DFT results

With HSE06, we obtain for a Co_Rh center in tetragonal Ir3Rh2 in I4/mmm (sublattice concentration 1/10) an energy of substitution of -0.38 eV.